clean Pt(111) surface, N atom (in NH2; bonded to 2 H, and to 2 Pt of the surface) of the adsorbed product of the step NH3 → NH2* + H* (NH3 dissociates at a bond to H), coverage 0.94 per nm² by r²SCAN ΔSCF on r²SCAN+rVV10 geometries (remark: not checked against measurements; the program warned about the relaxation's electronic state; the product may have lower forms) → core-level N 1s binding-energy shift (relative to N bonded to 3 H in gaseous NH3, after adding the adsorbate-free surface's work function) -1.41 eV, initial-state part of the N 1s shift (relative to N bonded to 3 H in gaseous NH3, after adding the adsorbate-free surface's work function) 3.55 eV, final-state (screening) part of the N 1s shift (relative to N bonded to 3 H in gaseous NH3, after adding the adsorbate-free surface's work function) -4.96 eV
clean Ta(110) surface, N atom (in NH2; bonded to 2 H, and to 3 Ta of the surface) of the adsorbed product of the step NH3 → NH2* + H* (NH3 dissociates at a bond to H), coverage 0.81 per nm² by PBEsol ΔSCF on r²SCAN+rVV10 geometries (remark: not checked against measurements; the product may have lower forms) → core-level N 1s binding-energy shift (relative to N bonded to 3 H in gaseous NH3, after adding the adsorbate-free surface's work function) -1.99 eV
monoclinic HfO2 in P21/c, Zr on Hf's site next to interstitial N, charge +3, atom: N with 3 O at 1.40 to 1.44 Å, 1 Zr at 2.36 Å and 2 Hf at 2.82 to 2.85 Å, part of the defect by PBEsol ΔSCF on r²SCAN geometries (remark: such values missed their lab check) → core-level N 1s binding-energy shift (relative to N on O's site at charge -1) 9.26 eV
bare Au(111), N atom (in C2H6N; bonded to 2 C, and to 2 Au of the surface) of the adsorbed product of the step SiMe3(NMe2) → SiMe3* + NMe2*, coverage 0.86 per nm² by RPBE ΔSCF on r²SCAN+rVV10 geometries (remark: not checked against measurements; the real surface's full reconstruction is left out; the product may have lower forms) → core-level N 1s binding-energy shift (relative to N bonded to 2 C and Si in gaseous SiMe3(NMe2), after adding the adsorbate-free surface's work function) -1.27 eV